First-principles data

According to r2SCAN+U, Ba2YUO6 (I4/m) has a U-projected spin moment magnitude from a calculation with spin-orbit coupling of 0.84 μ_B and a net spin moment with SOC of 0.95 μB per formula unit.

According to r2SCAN, In5Ga2Sn5 (C2/m, monoclinic) has a width of the hyperbolic frequency range of 0.00 eV and an interband ε_2 averaged over 800–2500 nm of 89.

According to r2SCAN, Y3AsSe2 (P-3m1, trigonal) has a rigidity modulus of 48.1 GPa, a modulus of elasticity in tension of 121 GPa, a lateral contraction ratio ν of 0.25, a density ρ of 5.71 g/cm3, a bulk modulus under hydrostatic loading of 82.0 GPa and an elastic anisotropy index Aᵁ of 1.3.

According to r2SCAN, Ni3Cu (Pmmm, orthorhombic) has an electric field gradient V_zz at Cu of 0.40 ×10²¹ V/m², a η of the EFG at Cu of 0.45, a Cu NQCC (absolute value) of 2.15 MHz and a highest Cu NQR frequency of 1.11 MHz.

According to r2SCAN, EuPdCuP2 (I-4m2, tetragonal) has an ε″ (interband, 0.5 eV) of 18, an ε″ (interband, 0.75 eV) of 34, an ε″ (interband, 1 eV) of 21, an ε″ (interband, 1.25 eV) of 15, an ε″ (interband, 1.5 eV) of 17 and an ε″ (interband, 2 eV) of 14.

At the r2SCAN shifted to the HSE06 gap level, LiPr(SO4)2 (P21/c) shows a refractive index at 589 nm at 24° to the c axis of 1.63, a refractive index along the b axis at 589 nm of 1.65 and a 589 nm refractive index along an indicatrix axis inclined at 39° to a of 1.66.

At the HSE06 level, Cs2CuAmCl6 (Fm-3m, cubic) shows a theoretical E_gap of 1.2 eV.

According to r2SCAN, WRhPt3 (C2/c, monoclinic) has a R at λ = 450 nm of 67 %, a R at λ = 550 nm of 68 %, a R at λ = 633 nm of 67 % and a R at λ = 650 nm of 66 %.